Simulation summary

HSE06 hybrid DFT gives K$_{2}$Li$_{4}$BiSb in Pmm2 (-2.25% uniaxial strain along [001]) a calculated bandgap of 1.14 eV.

HSE06 hybrid DFT predicts that FeCd$_{2}$Ag in P4/mmm (+3% biaxial strain in the (001) plane) has a calculated bandgap of 0.00 eV.

HSE06 hybrid DFT predicts that PbSc$_{2}$RuO$_{6}$ in R3 (+2% biaxial strain in the (0001) plane, other dimensions held) has a calculated bandgap of 1.48 eV.

Experimentally, MgSiO3 (enstatite, Pbca) has a band gap of 8.8 eV (300 K, normal-incidence specular reflectance). evGW0@r²SCAN predicts that MgSiO$_{3}$ in Ibam has a calculated bandgap of 7.61 eV.